r²SCAN+rVV10 run on H-adsorbed Cu(100) (θ = 3.9 H/nm², initially adsorbate-free surface), A = 1.01 nm² per surface cell finished: mean net atomic charge (Bader) of added H with 4 Cu neighbors = -0.30 e, mean H-Cu bond distance for added H coordinated to 4 Cu = 1.862 Å
r²SCAN+rVV10 run on polar orthorhombic (Pca21) ZrO2 with V on 12.5% of the cation sites and compensating vacancies on 3.12% of the cation sites, stress-free, one quasi-random Zr27V4O64 cell, single domain, axis 1 the long one and 3 along the polarization as counted from fluorite finished: clamped-ion e33 = 0.53 C/m2, internal-strain term of e33 = -1.96 C/m2, C33 at fixed internal atomic coordinates = 420 GPa